Simulation summary

## Zn3In2Te6 in R3
r2SCAN shifted to the HSE06 gap + SOC results
computed energy difference ΔE (absorption onset minus band gap): 0.14 eV
direct absorption onset at α = 10 μm⁻¹: 2.52 eV
direct optical absorption coefficient α at λ = 589 nm: 3.9 per μm
maximum theoretical PV efficiency for a 0.5-micrometer-thick absorber (direct absorption only): 28.1 %

## Cr2RbF7 in P2/m
r2SCAN+U results
net magnetization: 0.00 μB/atom